Task: estimate the PBEsol result for MnRhSb6 in C2/m.
Answer: total magnetic moment per atom 0.25 μB/atom

Q: What does PBE0@PBE give for TlBiS2 in R-3m (under an applied pressure of 4 GPa)?
A: The theoretical lowest direct bandgap is 1.000 eV.
As measured, TlBiS2 (R-3m) at ambient pressure has a band gap of 0.4 eV.

Task: estimate the PBEsol result for Al2SbAs in P-4m2 (on the lattice of Ga2SbAs).
Answer: stiffness matrix element C33 96.07 GPa, stiffness matrix element C44 42.58 GPa, longitudinal wave velocity of the polycrystalline aggregate 5.215 km/s, polycrystalline transverse sound velocity 2.858 km/s and θD^el 322.0 K

Task: estimate the SCAN result for MoReSSe3 in P3m1 (under an applied pressure of 2 GPa).
Answer: density of states N(E) averaged over approximately EF ± 0.2 eV 0.479 states/eV per atom